Computed values

We ran r²SCAN on Cs2PbCl2At2 (I4/mmm, No. 139) (uniaxially strained by -2% along [110]) and found that its lowest ω_opt(Γ) (< 0 if imaginary) is 21.49 cm-1, its one-third of the trace of the high-frequency dielectric tensor is 3.696 and its directionally averaged long-wavelength refractive index is 1.923.
We ran HSEsol on LaCu2Sn3 (P6/mmm) and found that its lowest ω_opt(Γ) (< 0 if imaginary) is -35.80 cm-1.
We ran r²SCAN on LaScTa2O8 (C2) and found that its lowest ω_opt(Γ) (< 0 if imaginary) is 81.94 cm-1.
We ran PET-MAD-S 1.6 (machine-learned potential) on TiWCAs (P6_3mc, No. 186) and found that its lowest ω_opt(Γ) (< 0 if imaginary) is 77.48 cm-1.
When ScAgCd2 (Fm-3m) (+0.8% biaxial strain in the (111) plane) is calculated with SevenNet-l3i5 (machine-learned potential), the lowest ω_opt(Γ) (< 0 if imaginary) is 82.57 cm-1.
When NaTaN2 (R-3m, No. 166) (pressure: 5 GPa) is calculated with PBEsol, the lowest ω_opt(Γ) (< 0 if imaginary) is 98.82 cm-1.
When AlBAs2 (R3m, No. 160) (pressure: 10 GPa) is calculated with r²SCAN, the lowest ω_opt(Γ) (< 0 if imaginary) is 50.80 cm-1.
When Li2TiCl6 (R-3, No. 148) (in the Li2HfCl6 lattice) is calculated with rev-vdW-DF2, the lowest ω_opt(Γ) (< 0 if imaginary) is 83.24 cm-1.
We ran r²SCAN on Nb4Mn (I4/m, No. 87) and found that its lowest ω_opt(Γ) (< 0 if imaginary) is 152.7 cm-1.
We ran PET-OMat-S (machine-learned potential) on Cd5HgS2Te4 (P3m1, No. 156) and found that its lowest ω_opt(Γ) (< 0 if imaginary) is 17.65 cm-1.
When AsOF (Pna2_1, No. 33) is calculated with PET-OMat-S+D3(BJ) (machine-learned potential) (remark: doubtful: it relaxed to a cell whose proportions differ from the given one's by over 8%), the lowest ω_opt(Γ) (< 0 if imaginary) is 53.89 cm-1.
We ran PBEsol on ordered K2S0.5Se0.5 (P4/mmm, No. 123) and found that its lowest ω_opt(Γ) (< 0 if imaginary) is 76.07 cm-1, its one-third of the trace of the high-frequency dielectric tensor is 3.270, its directionally averaged long-wavelength refractive index is 1.808 and its birefringence n_∥ − n_⊥ relative to the optic axis is 0.000.
We ran r²SCAN on Sr2Cr3As2O2 (I-4m2, No. 119) and found that its lowest ω_opt(Γ) (< 0 if imaginary) is 72.00 cm-1.
We ran PET-OMat-S (machine-learned potential) on InGa5P5Sb (P3m1, No. 156) and found that its lowest ω_opt(Γ) (< 0 if imaginary) is 35.69 cm-1.
When Ag2HfWO6 (R-3, No. 148) is calculated with r2SCAN+D3(BJ), the lowest ω_opt(Γ) (< 0 if imaginary) is 72.67 cm-1, the one-third of the trace of the high-frequency dielectric tensor is 6.185, the directionally averaged long-wavelength refractive index is 2.487 and the birefringence n_∥ − n_⊥ relative to the optic axis is -0.011.
When As2SSe2 (R-3m) (+3% biaxial strain in the (0001) plane, other dimensions held) is calculated with CHGNet 0.3.0+D3(BJ) (machine-learned potential), the lowest ω_opt(Γ) (< 0 if imaginary) is -129.8 cm-1.
We ran HSE06 on TiNbMoZn (P4mm, No. 99) and found that its lowest ω_opt(Γ) (< 0 if imaginary) is 133.4 cm-1.
When beta-HfNBr (R-3m) is calculated with HSE06+D3(BJ), the lowest ω_opt(Γ) (< 0 if imaginary) is 86.36 cm-1.
We ran PET-OMAD-S (machine-learned potential) on Sr2MgCu (P4mm) and found that its lowest ω_opt(Γ) (< 0 if imaginary) is 50.53 cm-1.
We ran r²SCAN on CaInSeS (R3m, No. 160) and found that its lowest ω_opt(Γ) (< 0 if imaginary) is 73.53 cm-1.
When ScPdSn (F-43m) is calculated with MACE-MPA-0 (machine-learned potential), the lowest ω_opt(Γ) (< 0 if imaginary) is 136.6 cm-1.
We ran r²SCAN on KSnH (P2_1/m, No. 11) and found that its lowest ω_opt(Γ) (< 0 if imaginary) is 74.11 cm-1.
We ran SevenNet-0+D3(BJ) (machine-learned potential) on CaGa2O4 (P2_1, No. 4) and found that its lowest ω_opt(Γ) (< 0 if imaginary) is 69.12 cm-1.
When In3Al2N4As (R3m) (-3% biaxial strain in the (10-10) plane, other dimensions held) is calculated with PET-OMat-S (machine-learned potential), the lowest ω_opt(Γ) (< 0 if imaginary) is 35.75 cm-1.